DFT results

Na3Ca2WO6 (C2/m) by r²SCAN+U -> largest local moment 0.44 μB, spontaneous magnetization 0.00 T, E(lowest non-FM order) − E(FM) -2 meV per magnetic atom
Pa2NiAsP (P63/mmc) by r2SCAN -> E_form -1.2 eV atom⁻¹
Li2BaSrH6 (Fm-3m) by HSE06 -> calculated E_g^dir 3.06 eV
Li2SnSe3 (Cc) by optB86b-vdW -> net magnetic moment μ 0.0 μB per atom